Simulation summary

ZrSnO4 (C2/c) was studied in optB86b-vdW (remark: doubtful: it includes the strain energy of another functional's geometry), where its formation energy per atom equals -2.73 eV per atom. Ru$_3$NiNb$_8$ (C2/m) was studied in SevenNet-0 (machine-learned potential) (remark: doubtful: it relaxed to a cell whose proportions differ from the given one's by over 8%), where its formation energy per atom equals -0.15 eV per atom.